{"formula": "Si(100)-(2×1):Cl with one Cl on each dimer atom", "case": "etch step (*Si)2(*SiCl)SiCl + H(g) → (*Si)2SiHCl + *SiCl• (H• breaking the Si-Si dimer bond), cell area 1.18 nm²", "xc": "r2SCAN+rVV10", "ZPE correction to E_ads before reaction [eV]": 0.03, "ΔZPE of reaction (separated reactants → product) [eV]": 0.20}
{"formula": "the reaction SiCl3N(C(CH3)(NCH3))(CH3)* → SiCl2N(C(CH3)(NCH3))(CH3)* + Cl* on Si-terminated MnP-type RhSi(011) (axes b < a < c)", "xc": "harmonic transition-state theory on rev-vdW-DF2", "remark": "this method missed its lab check on barriers; a lower, chelated state may have been missed; the saddle is mainly another motion than the bond's breaking", "log10 of the forward rate constant in s⁻¹ at 200 °C": 7.9, "log10 of the forward rate constant in s⁻¹ at 300 °C": 8.7, "log10 of the forward rate constant in s⁻¹ at 400 °C": 9.2}
{"formula": "vapor-phase conversion of NbI₅ and AlH(CH₃)₂ into NbHI₄ and Al(CH₃)₂I by exchange of ligands", "xc": "ωB97X-D3(BJ)", "r_Nb–H (new bond in product 1) [angstrom]": 1.69, "MBO of the newly formed Nb–H bond in product 1": 0.92, "Hirshfeld charge of Nb in the first product [e]": 0.45, "length of the new aluminum–iodine bond in the second reaction product [angstrom]": 2.47, "Mayer bond order between the newly bonded Al and I atoms in the second product": 1.13, "partial atomic charge of aluminum in the second product (Hirshfeld method) [e]": 0.53}
{"formula": "AuCu3-type lanthanum tristannide", "xc": "DFT-r2SCAN", "remark": "not checked against measurements; the lattice has imaginary phonons at 295 K in one or more functionals", "ballistic conductance per unit area across the (001) plane [×10¹⁵ S/m²]": 0.793, "ballistic conductance per unit area across the (110) plane [×10¹⁵ S/m²]": 0.774, "ballistic conductance per unit area across the (111) plane [×10¹⁵ S/m²]": 0.770, "orientation-averaged ballistic conductance per unit area [×10¹⁵ S/m²]": 0.785}
{"formula": "T-phase (P42/nmc) Hf₀.₅Zr₀.₅O₂ (110) film with 3 layers of metal ions and vacuum on both sides", "case": "pristine surface, alternating planes of hafnium and zirconium, indexed using lattice parameters 3.6, 3.6 and 5.2 Å", "xc": "r2SCAN+rVV10", "remark": "not checked against measurements; the film left that phase as it relaxed, and what it became depends on the search", "slab energy in excess of the bulk crystal divided by the total area of both surfaces [J/m^2]": 1.652, "energy measured from that of the bulk P21/c monoclinic structure [meV per cation]": 996.2, "absolute difference in E_vac between the top and bottom surfaces [eV]": 0.01}
{"formula": "gaseous SiI3", "case": "name: triiodosilyl radical", "xc": "binary-encounter-Bethe (BEB) theory on Hartree-Fock orbitals with an ωB97M-V threshold", "remark": "not checked against measurements", "total electron impact ionisation cross-section at 50 eV [Å²]": 18.5, "total electron impact ionisation cross-section at 70 eV [Å²]": 18.1, "total electron impact ionisation cross-section at 100 eV [Å²]": 16.4, "total electron impact ionisation cross-section at 200 eV [Å²]": 11.8, "total electron impact ionisation cross-section at 500 eV [Å²]": 6.42, "total electron impact ionisation cross-section at 1000 eV [Å²]": 3.77}
{"formula": "the I2 stacking fault on (0 0 0 1) with displacement vector 1/3[1 0 -1 0] in hcp Ru", "xc": "DFT-r2SCAN", "interfacial excess volume per unit area [angstrom]": 0.08, "shortest Ru-Ru contact [angstrom]": 2.63}
{"formula": "the gas-phase reaction Ga(allyl) → Ga + allyl", "xc": "CCSD(T)//PBE0-D3(BJ)", "remark": "not checked against measurements; the program warned about an electronic state", "bond dissociation enthalpy, ΔH_298 [kJ/mol]": 223.2}
{"formula": "SrMg", "sg": "Pm-3m", "xc": "DFT-PBEsol", "length of lattice vector a [angstrom]": 4.130}
{"formula": "an isolated pair of neutral K and Mn atoms", "case": "lowest electronic state found, positive if the Mn end is positive", "xc": "scalar-relativistic r2SCAN", "dipole moment with the atoms 0.2 Å apart [D]": -3.54, "dipole moment with the atoms 0.25 Å apart [D]": -3.91, "dipole moment with the atoms 0.3 Å apart [D]": -4.57, "dipole moment with the atoms 0.35 Å apart [D]": -3.46, "dipole moment with the atoms 0.4 Å apart [D]": -2.98, "dipole moment with the atoms 0.45 Å apart [D]": -2.83}
{"formula": "HfO₂:Sn (Pca2₁, Sn on 6.25% of cation sites)", "case": "fully relaxed (zero stress), one Hf₃₀Sn₂O₆₄ SQS realization, single ferroelectric domain, Voigt axes 1 ∥ long lattice vector and 3 ∥ P counted from fluorite", "xc": "DFT-r2SCAN", "remark": "not checked against measurements", "second-order elastic constant C44 [GPa]": 96, "second-order elastic constant C55 [GPa]": 85, "second-order elastic constant C66 [GPa]": 132}
{"formula": "an isolated pair of neutral He and Y atoms", "case": "lowest electronic state found, spin-unrestricted", "xc": "scalar-relativistic LDA", "remark": "unlike r2SCAN's", "number of excess majority-spin electrons at a distance of 0.9 Å": 1}